DFT results

a freestanding ($\bar{1}$11)-oriented monoclinic ZrO$_{2}$ (P21/c) thin film with a thickness of 6 cation layers (Lu-doped in the top cation layer, 2 Lu on Zr sites and 1 oxygen vacancy per 44 Å², unpassivated) was studied in r2SCAN+rVV10 (remark: this method missed its lab check), where its E(Lu at site) − E(Lu at mid-film), negative if favorable equals -0.799 eV per Lu.

a freestanding ($\bar{1}$11)-oriented monoclinic HfO$_{2}$ (P21/c) thin film with a thickness of 6 cation layers (adsorbate-free, 2 Lu substituted for Hf and 1 O removed per 44 Å² cell, Lu one cation layer below the outermost) was studied in r2SCAN on r2SCAN+rVV10 geometries (remark: the same calculation in r2SCAN+rVV10 missed its lab check; includes a move of the O vacancy to the surface), where its E(Lu at site) − E(Lu at mid-film), negative if favorable equals -0.493 eV per Lu.